First-principles data

O/TiN(111) (1 ML in bulk-continuation N sites, 1/3 of the O present as OH), surface O atom (bonded to 3 Ti; level with the adsorbate-free surface's top heavy atom) beside reacted O2 (turned into HO2 (with H from the slab, on Ti)), coverage 1.08 × 10¹⁴ cm⁻² | r2SCAN+rVV10 (remark: an idealized termination; other products may be lower) | minimum bond distance r_min(O–Ti) 1.84 angstrom | largest bonded O–Ti distance 2.04 angstrom
fluorinated anatase TiO2(001), with 4.7 terminal F per nm², surface O atom (bonded to 2 Ti; 0.9 Å below the surface's top heavy atom; one of 6 alike) | r2SCAN+rVV10 (remark: the real surface's full reconstruction is left out) | minimum bond distance r_min(O–Ti) 1.79 angstrom | largest bonded O–Ti distance 1.82 angstrom